## beta-Ga2O3 (space group C2/m), N on O's site next to a vacancy of Ga, charge +3, spin 1/2, on the Ga site with 4 O at a mean 1.84 Å and the O site with 3 Ga at a mean 1.91 Å, about Cs symmetry, nucleus: Ga with 5 O at 1.89 to 2.04 Å, 3.22 Å from the atom with the most spin
DFT-HSE06 results
quadrupole coupling eQVzz/h of ⁶⁹Ga: 16.9 MHz
field-gradient asymmetry η: 0.73
net spin on the atom (in its Voronoi cell): 0.003 electrons
net s spin on the atom (in its PAW sphere): 0.001 electrons
net p spin on the atom (in its PAW sphere): 0.001 electrons
net d spin on the atom (in its PAW sphere): 0.001 electrons

## a parallel bilayer of BN sliding from Ab Bc to Ab Ca stacking, at -2% biaxial strain, sites lettered from the bottom, anions in capitals
optB86b-vdW results
remark: not checked against measurements; sensitive to the choice of valence shells
energy of a shear domain wall (Frenkel-Kontorova model): 0.707 eV/nm
energy of a tensile domain wall (Frenkel-Kontorova model): 1.175 eV/nm
width of a tensile domain wall (Frenkel-Kontorova model): 11.59 nm

## acetylacetonate release SiI3OC(CH3)(CHC(CH3)(O))* → acac* + SiI3* on mixed Ni/Si-terminated NiSi(111), acac: acetylacetonate
RPBE//rev-vdW-DF2 results
remark: not checked against measurements; a lower, chelated state may have been missed
reaction energy (each species adsorbed separately): -1.13 eV

## CH2C(O)CHN(CH2)CH2O adsorbed on Cu(111)
r²SCAN+rVV10//rev-vdW-DF2 results
remark: the same calculation in rev-vdW-DF2 missed its lab check
formation energy (against CH4(g), H2O(g), NH3(g) and H2(g)): 7.47 eV

## Si0.5Ge0.5(100)-(2×1) surface, each dimer atom capped by one Cl, etch step (*Ge)(*Si)SiCl2 + HCl(g) → (*Ge)SiCl3 + *SiH (HCl breaking the Si-Si back bond; once the site has reacted with 1 Cl2), A = 1.22 nm² per surface cell
rev-vdW-DF2//r²SCAN+rVV10 results
remark: not checked against measurements; includes the strain of a crowded layer; one random arrangement of the alloy
adsorption energy before reaction (negative if bound): -0.16 eV
reaction energy (from the separated reactants to the product): -0.88 eV

## vacant Si site on the Si-terminated (10-10) facet of NbSi2 in the C40 structure, surface atoms repositioned to the most stable arrangement identified in the cell of the ideal termination
r²SCAN + transition-state theory with r²SCAN vibrations results
remark: this method missed its lab check on pure metals' adatoms
log10 of the defect's own diffusion coefficient in cm²/s at 300 °C (across [010]): -21.6
log10 of the surface mass-transport diffusivity δD in cm³/s at 100 °C (across [010], stoichiometric crystal): -45.9
log10 of the surface mass-transport diffusivity δD in cm³/s at 300 °C (across [010], stoichiometric crystal): -32.9
log10 of the surface mass-transport diffusivity δD in cm³/s at 400 °C (across [010], stoichiometric crystal): -29.3

## Ru(0001), with a quarter layer of O in hcp hollows (2×2), MoF6 adsorbed, 1.01 nm² cell
r²SCAN+rVV10 results
change in the cell's dipole moment on adsorption (positive if its positive end points outward): -0.68 e Å
change in work function on adsorption: 1.19 eV
zero-point correction to the adsorption energy: 0.00 eV
harmonic entropy of adsorption (250 °C, 1 bar): -167 J/(mol K)

## Si (space group #227), B replacing Si at the coherent twin interface with (111) twin plane, charge state 0, with its electron or hole retained, as under heavy doping
r²SCAN (VASP) results
Bader charge of B (on the site nearest the fault plane): -1.2 e
shortest B-Si distance (on the site nearest the fault plane): 2.086 Å
displacement of B off its site (on the site nearest the fault plane): 0.00 Å
Bader charge of B (far from the fault): -1.2 e
shortest B-Si distance (far from the fault): 2.078 Å
displacement of B off its site (far from the fault): 0.00 Å